Crystal & Symmetry & Theory & Result \\
\hline
PbCd$_{5}$Se$_{6}$ & C2/m & SevenNet-l3i5 (machine-learned potential) & arithmetic mean of the Voigt and Reuss shear moduli 24.52 GPa; Young's modulus (Voigt–Reuss–Hill average) 64.39 GPa; Poisson's ratio from the Hill-averaged bulk and shear moduli 0.313; v$_{L}$ (polycrystal) 3.597 km/s; polycrystalline transverse sound velocity 1.878 km/s; Θ$_{D}$ (elastic) 214.7 K \\
In$_{3}$Ga$_{2}$AsP$_{4}$ & Imm2 & PET-MAD-S 1.6 (machine-learned potential) & ΔE$_{f}$ -0.40 eV per atom \\